Simulation summary

Task: estimate the r²SCAN+rVV10 result for HgCd (P4/mmm).
Answer: calculated density 11.62 g/cm^3, signed distance to the hull of all other phases (positive above) 8 meV atom⁻¹, E_coh 1.04 eV atom⁻¹ and DOS(E_F) 0.30 per eV per atom